First-principles data

formula	case	method	remark	result
a-InGaZnO (In:Ga:Zn = 2:1:3)	O atom (bonded to 1 In and 3 Zn; 3.62 Å from the defect) at an O vacancy holding two H (charge 0; as two H on metals; the missing O was bonded to 3 In and 1 Zn; nearest metals In at 2.0 Å, Zn at 2.3 Å, In at 2.5 Å, In at 2.5 Å and Zn at 2.6 Å)	LAK on r2SCAN geometries	such values missed their lab check; a learned potential made the glass	quadrupole coupling C_Q of ¹⁷O 2.55 MHz
clean α-MoO3(010) surface	ligand transfer O* + TaF5 → O-TaF4* + F*, which hands F to a top Mo atom (originally bonded to 6 O), in-plane supercell area: 1.29 nm2	r2SCAN+rVV10	the slab may be too thin	zero-point correction to the adsorption energy before reaction 0.03 eV